| Formula | Symmetry | Case | Functional | Mean In 3d5/2 binding energy with a core hole [eV] | Range of the In 3d5/2 binding energies over the sites [eV] |
|---|---|---|---|---|---|
| InRbO₂ | R3̄m | element: In | r²SCAN, with a core hole | 442.40 | 0.00 |